compound  space group  case  functional  remark  work function [eV]  experiment
hexagonal Si₂V(112̄0) slab  -  5.3-Å-thick slab  r²SCAN  -  4.4  Si2V (P6222): work function = 3.2 eV (298 K)
hexagonal Ag₂AuPt(112̄0) slab  No. 187  8.4-Å-thick slab  r²SCAN  -  4.5  -
GeMnY  -  thin (001)-oriented layer, thickness ≈ 14 Å, indices referred to the ordered cell, Ga substituted for the outermost Y  HSE06  doubtful  4.7  -
cubic CmPd₃(111) slab  No. 221  9.4-Å-thick slab  PBEsol  not the ground state  4.0  -